Simulation summary

| compound | case | functional | remark | result |
|---|---|---|---|---|
| reaction of the HF2⁻ anion with GeHF2–SiH3 (model compound for SiGe) that cleaves the Ge–Si linkage in water | 3 further explicit waters, etchant at 1 mol/L, an alternative to the lowest path found, associative path | ωB97M-V/SMD//B3LYP-D4 | this method missed its lab check; rough, as a constrained structure stands in for a saddle; ωB97M-V's barriers for Ge and SiGe are far above those from measured etch rates | Gibbs free energy of activation ΔG‡ at 25 °C for the greatest climb from the reactants or any previously reached minimum 149.1 kJ/mol |
| gaseous SrI2 | name: strontium diiodide | ωB97M-V//ωB97X-D3(BJ) | - | E(cation, rearranged minimum) − E(cation, neutral geometry) -1.14 eV; ΔE_relax (anion, neutral geometry → anion geometry) -0.22 eV |